Within RPBE + defect scattering theory, interstitial N in Nb (Im-3m) is found to have a dρ_0/dc (c → 0) of 4.73 μΩ cm per at.%.
The hydrogen interstitial next to the hydrogen interstitial (H_i–H_i) in monoclinic zirconia (charge -1, spin 1/2, about C1 symmetry, nucleus: Zr with 7 O at 2.05 to 2.28 Å, 5.72 Å from the atom with the most spin) was studied in DD-PBE0 on HSE06 geometries (remark: this charge is never the stable one), where its local spin population from Voronoi analysis equals 0.005 electrons.
A Ga atom (bonded to 4 O at 1.85 to 1.88 Å) in a-InGaZnO (In:Ga:Zn = 1:3:6) (pristine structure from quench run 3) was studied in LAK on r2SCAN geometries (remark: such values missed their lab check; a learned potential made the glass), where its ⁷¹Ga quadrupole coupling constant (C_Q) equals 17.8 MHz.
gaseous WF5(NH2) (name: amidopentafluorotungsten) was studied in ωB97X-D3(BJ), where its min. W-F distance (centre to ligand) equals 1.839 Å, its maximum centre-to-ligand W–F distance equals 1.870 Å, its internuclear separation R(W–N) equals 1.930 Å, its minimum bond angle θ(F–W–F) equals 84 degrees, its ∠(F–W–F)_max equals 168 degrees and its smallest F–W–N bond angle equals 84 degrees.
the surface reaction AlH2Cl_ads → AlHCl_ads + H_ads on IrAl(110), Al/Ir termination was studied in r2SCAN+rVV10//rev-vdW-DF2 (remark: the same calculation in rev-vdW-DF2 missed its lab check), where its TS energy vs. gas-phase reactant equals -4.08 eV.
A recoiling Ge atom in germanium (Fd-3m, #227) (4-fold coordinated by Ge, 144 atoms in the cell, 0 K, knock-on direction ≈3° from [110] and 37° from an outward bond vector, Ge atom 4.0 Å ahead and 0.2 Å off that line, one run with recoil energy 32.6 eV) was studied in r2SCAN molecular dynamics, where its recoil atom kinetic energy after 6.09 fs equals 30.68 eV, its recoil atom kinetic energy after 8.6 fs equals 28.76 eV, its recoil atom kinetic energy after 12.54 fs equals 25.10 eV, its recoil atom kinetic energy after 18.22 fs equals 22.22 eV, its recoil atom kinetic energy after 27.14 fs equals 19.58 eV and its recoil atom kinetic energy after 39.27 fs equals 12.54 eV.
the gas-phase dissociative ionization e⁻ + WO(NMe2) → W(NMe2)⁺ + O + 2 e⁻ was studied in r2SCAN-D4//ωB97X-D3(BJ) (remark: not checked against measurements), where its Eth (thermochemical, 0 K) equals 13.80 eV.
The reaction OH* + EtSH → SEt* + H2O (surface group's replacement) on hydroxylated wurtzite ZnO(0001), OH_br density = 5.6 nm⁻² (br = bridging) (1.08 nm² supercell) was studied in RPBE//r2SCAN+rVV10 (remark: not checked against measurements; the polar slab has an unscreened field; the product isn't quite the equation's), where its E(separated products) − E(separated reactants) equals -0.30 eV, its energy of the adsorbed products relative to the separated reactants, before desorption equals -0.90 eV and its desorption energy of the volatile product equals 0.60 eV.
an isolated pair of neutral P and Re atoms (lowest electronic state found, classical scattering by the repulsive part of the potential, by centre-of-mass energy) was studied in scalar-relativistic r2SCAN (remark: not checked against measurements), where its σMT(E = 100 eV) equals 3.97 Å², its σMT(E = 300 eV) equals 2.47 Å², its σMT(E = 1000 eV) equals 1.30 Å² and its σMT(E = 3000 eV) equals 0.667 Å².
Within RPBE, an adsorbed Cu monomer on compressively strained Rh(111) (3%, biaxial) (remark: the same calculation in r2SCAN+rVV10 missed its lab check on metal adatoms) is found to have an adsorption energy relative to the free atom (negative = bound) of -2.560 eV.
the reaction SiHI* → SiI* + H* on Si-terminated IrSi(011) (axes b < a < c) was studied in optB88-vdW//rev-vdW-DF2 (remark: not checked against measurements; an adsorbate has partly split), where its reaction energy relative to isolated adsorbed species, without coadsorbate interactions equals 0.17 eV.
monolayer H-MoTe2 on a polar monolayer of CuInP2S6 (√3×√3 on 1×1 cells, rotated by 30°, the polar layer strained to fit, the polar layer's dipole towards H-MoTe2, which lies on its side with the Cu) was studied in r2SCAN+rVV10 (remark: not checked against measurements), where its valence band offset (H-MoTe2's edge minus the polar layer's) equals 0.930 eV, its valence band edge of H-MoTe2 relative to the vacuum below the polar layer equals -5.682 eV, its conduction band offset (H-MoTe2's edge minus the polar layer's) equals -0.060 eV and its conduction band edge of H-MoTe2 relative to the vacuum below the polar layer equals -4.491 eV.
the electron-induced dipolar dissociation of gaseous WCl2(NH2) into WCl2⁺ and NH2⁻ was studied in CCSD(T)//ωB97X-D3(BJ) (remark: not checked against measurements), where its Eth (thermochemical, 0 K) equals 11.50 eV.
the hydrolysis of Si(NH2)3-OSiH3 (a SiON cluster model) at the Si-O bond by liquid water (associative reaction in pure water with 3 more waters included explicitly) was studied in r2SCAN-D4/SMD//B3LYP-D4 (remark: this method missed its lab check; the change with temperature is unreliable; probably overstates the barrier, as another protonated group would leave first), where its per-bond log10 TST rate (rate in s⁻¹) in water alone at T = 80 °C equals 1.6 and its per-bond log10 TST rate (rate in s⁻¹) in water alone at T = 160 °C equals 3.4.
Within LC-ωPBE-D3(BJ)/SMD//B3LYP-D4, HO2⁻-driven oxidation in aqueous medium of the Ge–Si bond in a cluster mimicking SiGe beneath a native oxide film (Ge(OSiH3)3-SiH3) (3 extra explicit H2O, [etchant] = 1 M, multistep oxidation pathway) (remark: this method missed its lab check; the change with temperature is unreliable; another path, with a much lower barrier, may be taken instead; ωB97M-V's barriers for Ge and SiGe are far above those from measured etch rates) is found to have a log10 of the reaction rate per bond in 1/s from the Eyring equation at 80 °C with 1 M etchant of 3.1.
Within PBEsol on HSE06 geometries, gallium-site silicon next to a gallium-site vacancy (SiGa–VGa) in IGZO (P2/m, #10) (Ga and Zn ordered in rows, charge -1, spin 1/2, about C1 symmetry, nucleus: Si with 4 O at 1.60 to 1.68 Å, part of the defect, 5.35 Å from the atom with the most spin) (remark: this charge is never the stable one) is found to have a local spin population from Voronoi analysis of 0.000 electrons.
SnO2 (P42/mnm) with F on 1.04% of the O sites (5.7×10²⁰ cm⁻³) (periodic array of neutral dopants, at the undoped r2SCAN lattice, no spin-orbit coupling) was studied in TASK on r2SCAN geometries (remark: not checked against measurements), where its free electrons per dopant equals 1.
gaseous GeClBr (name: bromochlorogermylene) was studied in ωB97X-D3(BJ), where its harmonic wavenumber of normal mode 1 of 3 in order of increasing frequency equals 137 cm-1, its harmonic wavenumber of normal mode 2 of 3 in order of increasing frequency equals 304 cm-1 and its harmonic wavenumber of normal mode 3 of 3 in order of increasing frequency equals 412 cm-1.
Within LAK on r2SCAN geometries, a Zn atom (neighbours O at 1.92, 1.97 and 1.98 Å; nearest metal Zn at 2.87 Å; 1.93 Å from the defect) at an O vacancy (charge +1; the missing O was bonded to 1 In and 2 Zn; nearest metals Zn at 1.9 Å, Zn at 1.9 Å, In at 2.3 Å, Zn at 2.8 Å and Zn at 3.1 Å) in a-InGaZnO (In:Ga:Zn = 5:1:6) (remark: a learned potential made the glass; it may ionize in a larger cell; this form is never the stable one in HSE06) is found to have a local s spin magnetization inside the PAW sphere of 0.036 electrons, an on-site p spin magnetisation within the PAW radius of 0.038 electrons and a spin-up minus spin-down d occupation in the atom's PAW sphere of 0.009 electrons.
Within r2SCAN with semicore states, a Zn atom (bonded to 4 O at 1.88 to 2.10 Å) in amorphous Ga-Zn-O with Ga:Zn = 1:1 (pristine structure from quench run 1) (remark: such values missed their lab check; a learned potential made the glass) is found to have a nuclear quadrupole coupling constant C_Q of ⁶⁷Zn of -25.1 MHz.
Within r2SCAN + Boltzmann transport with electron-phonon scattering, PtGa (P213, #198) (remark: this method missed its lab check on Hall coefficients for a constant mean free path) is found to have a low-field Hall coefficient R0 at T = 295 K of 3.88 ×10⁻¹⁰ m³/C and a Hall mobility limited by electron-phonon scattering at T = 295 K of 14 cm2/V·s.
Rh on Ti's site at the top of the slip by 1/3[-12-10] on (10-10) in Ti (P63/mmc) was studied in RPBE on r2SCAN geometries (remark: not checked against measurements), where its ΔE_seg (site adjacent to the fault plane, nearest position, negative = segregation favored) equals -0.238 eV and its ΔE_seg (most favorable site near the fault, negative = segregation favored) equals -0.445 eV.
Within PBEsol, randomly placed interstitial H atoms in molybdenum (Im-3m, #229) (defect-to-lattice-site ratio 6.0:100) is found to have a typical dNN(H–H) of 3.55 Å, a typical distance d(H–Mo) to the closest Mo atom of 1.83 Å and a typical dNN(Mo–Mo) of 2.67 Å.
the aqueous conversion of [Cu(C5H7O2)(OH)]⁻ (T-shaped, singlet, ligand bound by 2 carbonyl O) to [Cu(C5H7O2)(OH)]⁻ (linear, singlet, ligand bound by 1 C) (ligand, in any protonation state: acetylacetonate) was studied in r2SCAN-D4/SMD//B3LYP-D4 with no outer waters (remark: not checked against measurements), where its standard Gibbs energy change (ΔG°, 25 °C) equals 5.7 kJ/mol.
Within transition-state theory on HSE06-D3(BJ)//r2SCAN+rVV10 with a CCSD(T) cluster correction, the etch step (*C)3SiH + HF(g) → (*C)3SiF + H2(g) (HF replacing H) on 4H-SiC(0001) slab whose top-layer Si atoms are each capped with a single H (cell area 0.98 nm²) (remark: r2SCAN+rVV10 missed its lab check on barriers; on the hexagonally stacked one of this polytype's two terraces) is found to have a log10 of the forward rate per vacant site (s⁻¹) from the gas at a reactant partial pressure of 1 Torr and 25 °C of -24.5, a log10 of the forward rate per vacant site (s⁻¹) from the gas at a reactant partial pressure of 1 Torr and 250 °C of -12.6 and a log10 of the forward rate per vacant site (s⁻¹) from the gas at a reactant partial pressure of 1 Torr and 600 °C of -6.1.
the aqueous cleavage of the Si-O bond of Si(NHSiH3)(OSiH3)(OH)-OSiH3 (a cluster model of silicon oxynitride) by HF (3 further explicit waters, etchant at 1 mol/L, associative path) was studied in ωB97M-V/SMD//B3LYP-D4 (remark: this method missed its lab check), where its activation free energy at 25 °C (largest rise from the reactants or any earlier minimum) equals 55.3 kJ/mol, its log10 of the reaction rate per bond in 1/s from the Eyring equation at 25 °C with 1 M etchant equals 3.1 and its log_10 of the second-order transition-state theory rate constant per bond in M⁻¹ s⁻¹ (25 °C, dilute limit) equals 3.1.
Within B3LYP-D4/C-PCM with no outer waters, aqueous [Ta(C3H6NO3)(OH)4] (octahedral, singlet, ligand bound by 1 alcohol O and 1 carboxyl O, protonated at amine N; ligand, in any protonation state: L-serinate) is found to have an O-H bond distance (most positive H) of 0.969 Å, a zero-point energy of 408.6 kJ/mol and a number of atoms coordinated to Ta of 6.
Within ωB97M-V//ωB97X-D3(BJ), an intermediate of the gas-phase oxidative addition Ir(MeCp) + CH4 → IrH(MeCp)(CH3) (triplet spin state, new bonds formed and old bonds not yet broken) (remark: not checked against measurements; strong spin-orbit coupling is left out) is found to have a relative enthalpy at 298 K (vs. separated reactants) of -74.9 kJ/mol.
Within transition-state theory on optB88-vdW//r2SCAN+rVV10, the reaction O-H* + MoCp2H2 → O-MoH2(C5H5)* + CpH (MoCp2H2 = bis(cyclopentadienyl)dihydridomolybdenum) on amorphous Al2O3 surface with an OH density of 7.2 nm⁻² (surface cell area 1.11 nm², p = 10 Pa) (remark: r2SCAN+rVV10 missed its lab check on sticking probabilities; one patch of a glass that a learned potential made; the slab has a lower form) is found to have a log10(net TOF / s⁻¹) at 150 °C, without competing reactions of -4.7, a log10(net TOF / s⁻¹) at 250 °C, without competing reactions of -3.5, a log10(net TOF / s⁻¹) at 350 °C, without competing reactions of -3.1 and a log10(net TOF / s⁻¹) at 450 °C, without competing reactions of -2.7.
Within HSE06 on r2SCAN geometries, an In atom (neighbours O at 2.11, 2.12 and 2.16 Å; nearest metal Ga at 3.35 Å; 1.6 Å from the defect) with the most spin in its sphere at an O vacancy (charge +1; the missing O was bonded to 1 In and 2 Ga; nearest metals In at 1.6 Å, Ga at 2.6 Å, Ga at 3.1 Å, Zn at 3.3 Å and Ga at 3.4 Å) in a-InGaZnO (In:Ga:Zn = 1:4:1) (remark: not checked against measurements; a learned potential made the glass; this method's Ga and In couplings were 30 to 70% too small in two measured radicals; the isotropic part lacks core polarization; this form is never the stable one in HSE06) is found to have a ¹¹⁵In isotropic hyperfine coupling constant of 7130 MHz, a ¹¹⁵In hyperfine coupling tensor principal component (smallest in magnitude) of 7035 MHz, an A_mid(¹¹⁵In) (hyperfine principal value of intermediate magnitude) of 7036 MHz and a ¹¹⁵In A-tensor principal value (largest by absolute value) of 7318 MHz.
Within LAK, LaIr4B4 (P42/n, #86) (r²SCAN geometry) is found to have a G/A (ballistic) across (001) of 0.375 ×10¹⁵ S/m², a G/A (ballistic) across (100) of 0.168 ×10¹⁵ S/m², a G/A (ballistic) across (110) of 0.174 ×10¹⁵ S/m², a G/A (ballistic) across (101) of 0.346 ×10¹⁵ S/m² and a G/A (ballistic) across (111) of 0.324 ×10¹⁵ S/m².
Within r2SCAN+rVV10, one N2 molecule on a suspended pristine bilayer of hexagonal SiO2 (at the penetration transition state) is found to have a center-of-mass distance from the midplane of the sheet of 1.99 Å, an acute angle between the molecule's axis and the sheet's normal of 0 degrees, a molecular Bader charge of -0.02 e, a minimum molecule–sheet distance d(N_mol–O_sheet) of 2.72 Å, a minimum molecule–sheet distance d(N_mol–Si_sheet) of 3.07 Å and a N-N bond length in the molecule of 1.099 Å.